Simulation summary

Compound, Symmetry, Case, Method, Remark, Total energy with respect to the P-6m2 configuration with 40% unlike-atom pairs [meV atom⁻¹]
HfTaNb₂N₄, "P3m1, #156", "P3m1 ordering, 10% unlike pairs", r2SCAN meta-GGA, -, 1.009
Ga2TaNbN4, P-6m2, P-6m2 order with 20% unlike pairs, DFT-LDA, doubtful: it includes the strain energy of another functional's geometry, 137.3